Calculated properties

Within PBEsol, CePd2Si2(100) surface in I4/mmm, #139 (8.3 Å film) is found to have a spin polarization near the Fermi level of 52.95 % and a largest on-site spin moment of 0.879 Bohr magnetons. Within BEEF-vdW, a neutral interstitial H atom (H_i) in TaMoCo5Al in Amm2, #38 (32-atom cell) is found to have a spin polarization near the Fermi level of 0.29 %, a M_tot per cell of 2.399 Bohr magnetons and a largest on-site spin moment of 0.471 Bohr magnetons. Within r²SCAN, Mn8GaGe3 in Amm2, #38 is found to have a spin polarization near the Fermi level of -40.01 % and a largest on-site spin moment of 3.991 Bohr magnetons. A neutral Hf-on-Fe antisite in Hf2Mn3Fe in R-3m (24-atom cell) was studied in PBEsol, where its spin polarization near the Fermi level equals 12.71 %, its M_tot per cell equals 8.824 Bohr magnetons and its largest on-site spin moment equals 1.167 Bohr magnetons. Within HISS, a (10-10) film of Ca2Cu3 (about 11 Å thick, with Eu for the outermost Ca) is found to have a spin polarization near the Fermi level of -9.03 % and a largest on-site spin moment of 6.999 Bohr magnetons. Co replacing vanadium (Co_V) in B2 VRu in Pm-3m, #221 (1 in 16) was studied in r²SCAN, where its spin polarization near the Fermi level equals 43.49 %, its M_tot per cell equals 14.78 Bohr magnetons and its largest on-site spin moment equals 2.183 Bohr magnetons. Within r2SCAN+rVV10, a neutral Si vacancy in MnCo2Si in P4/mmm (32-atom cell) (remark: doubtful: the average over energy may be far from the value at the Fermi level itself, and can even change the other way) is found to have a spin polarization near the Fermi level of 47.81 %. Within PBEsol, In replacing Fe (InFe) in a sheet of Fe2Ga2S5 (1 in 8) (remark: not the ground state) is found to have a spin polarization near the Fermi level of -39.12 %, a M_tot per cell of 11 Bohr magnetons and a largest on-site spin moment of 2.913 Bohr magnetons. YMn2Si2(100) surface in I4/mmm, #139 (3.8 Å film) was studied in vdW-DF-C09 (remark: doubtful), where its spin polarization near the Fermi level equals -26.46 %. Within PBEsol, Mn2Ga5(100) surface in P4/mbm, #127 (4.3 Å film) (remark: doubtful) is found to have a spin polarization near the Fermi level of -29.05 %. Mn2Zn5(110) surface in C2/c, #15 (8.6 Å film) was studied in r²SCAN (remark: not the ground state; doubtful), where its spin polarization near the Fermi level equals -28.66 %. Within r²SCAN, O replacing N (ON) in CrWCN in P3m1, #156 (1 in 9) (remark: doubtful) is found to have a spin polarization near the Fermi level of 4.26 % and a largest on-site spin moment of 2.162 Bohr magnetons. Within PBEsol, Hf replacing Ti (HfTi) in Ti2Co3Ni in R-3m, #166 (1 in 8) is found to have a spin polarization near the Fermi level of -15.08 %, a M_tot per cell of 5.472 Bohr magnetons and a largest on-site spin moment of 0.535 Bohr magnetons. Within HSE06, Mn replacing Nb (MnNb) in L12 NbRu3 (1 in 8) is found to have a spin polarization near the Fermi level of 0.69 % and a largest on-site spin moment of 3.908 Bohr magnetons. Gd4PdGa12 in Im-3m, #229 was studied in PBEsol (remark: doubtful), where its spin polarization near the Fermi level equals -35.80 %. Within PBEsol, Li replacing Au (LiAu) (11-fold site) in CoAu2In2 in P3m1, #156 (1 in 12) (remark: doubtful) is found to have a spin polarization near the Fermi level of -42.75 % and a M_tot per cell of 6.058 Bohr magnetons. Within HISS, Fe2PtPdNi2(110) surface in P4/mmm, #123 (11.1 Å film) (remark: doubtful) is found to have a spin polarization near the Fermi level of 14.68 %. Within optB88-vdW, RhCo2Pt(100) surface in I-4m2, #119 (5.5 Å film) (remark: doubtful) is found to have a spin polarization near the Fermi level of -54.60 %. Within r²SCAN, Co3Ni(100) surface in I4/mmm, #139 (3.5 Å film) (remark: doubtful) is found to have a spin polarization near the Fermi level of -75.52 %. Within HSE06, Co6CuAu11In12 in P31m, #157 (remark: doubtful: the run may have ended in a false, metastable or unconverged electronic or spin state) is found to have a spin polarization near the Fermi level of -17.23 %. Ru replacing Ir (RuIr) in Sr5Ir3O12 in P-62m, #189 (1 in 6) was studied in HSE06, where its spin polarization near the Fermi level equals 84.02 %, its M_tot per cell equals 1 Bohr magnetons and its largest on-site spin moment equals 1.297 Bohr magnetons. A (100) film of TaNb8 (about 10 Å thick, with Cr for the outermost Nb) was studied in PBEsol, where its spin polarization near the Fermi level equals 0.34 % and its largest on-site spin moment equals 2.501 Bohr magnetons. ordered Hf0.5Ti0.5F3 in Fm-3m, #225 was studied in r²SCAN, where its spin polarization near the Fermi level equals 100 % and its largest on-site spin moment equals 1.434 Bohr magnetons. Cr3GaC(110) surface in Cmcm, #63 (10.9 Å film) was studied in PBEsol, where its spin polarization near the Fermi level equals 12.06 %.